According to MACE-MPA-0 (machine-learned potential), HfZrInN (space group P-3m1) has a volume per atom of 17 Å³/atom.